DFT results

* CsMg4SbP2 [P4/mmm]: DFT-PBEsol volume 27.1 Å³ per atom
* RbKCu2C4 [P-4m2]: DFT (r2SCAN) calculated band gap 2.03 eV
* 87R-carborundum [R3m, rhombohedral]: hybrid DFT (HSE06) calculated band gap 2.89 eV; vs lab value: SiC (hexagonal, P63mc): band gap 3.0 eV (293 K)
* SrCu2O2 [I41/amd, tetragonal], under uniaxial strain of +2.25% in the [110] direction: hybrid DFT (HSE06) lattice constant a 5.540 Å, lattice constant c 9.781 Å, density 5.462 g/cm³, mean distance to the nearest neighbour 1.966 Å, shortest distance from O to its first shell of neighbours 1.845 Å, longest distance from O to its first shell of neighbours 1.845 Å; vs lab value: unstrained SrCu2O2 (I41/amd): a = 5.48 Å (single crystal, X-ray diffraction), density 5.51 g/cm³ (single crystal, direct density measurement)
* CsGeTaS5 [P-1, triclinic]: hybrid DFT (HSE06) calculated band gap 1.85 eV; vs lab value: CsGeTaS5 (triclinic): band gap 1.99 eV
* PrAgAl3 [I4mm, tetragonal]: TM (remark: doubtful: the cell isn't fully relaxed) magnetic moment 0.47 μB per atom
* BaCu [Pnma, orthorhombic]: TM (remark: doubtful: it includes the strain energy of another functional's geometry) formation energy 0.11 eV per atom
* C10H6N4O4 [Fmmm, orthorhombic]: v2-sregTM (remark: doubtful) electron effective mass 1.47 electron masses
* Pd2NiIn4 [R-3m, rhombohedral]: SevenNet-l3i5 (machine-learned potential) lowest optical phonon at the zone centre (negative if imaginary) 58.12 cm⁻¹
* Mg2AlSi2 [Immm, orthorhombic]: DFT-PBEsol elastic Debye temperature 422.2 K
* BeMg6Te7 [R3, rhombohedral]: hybrid DFT (HSE06) calculated band gap 3.32 eV
* selenium(VI) oxide (SeO3) [P-421c, tetragonal]: r2SCAN+D3(BJ) electron effective mass 0.67 electron masses
* UIr2Ge2 [I4/mmm, tetragonal], biaxially strained by +1% in the (001) plane: v2-sregTM (remark: not the ground state) density of states within about 0.2 eV of the Fermi level 1.022 states/eV per atom, spin polarisation near the Fermi level 55.97 %, largest spin moment on one atom 2.271 μB
* Sc2V2O7 [C2/m, monoclinic], ferromagnetically ordered: DFT-PBEsol magnetic moment 0.18 μB per atom
* CoMnO2F2 [Cmmm, orthorhombic]: DFT (r2SCAN) (remark: not the ground state) magnetic moment 1.08 μB per atom
* indium selenobromide (InSeBr) [P21/m, monoclinic]: LDA (VWN) calculated band gap 1.06 eV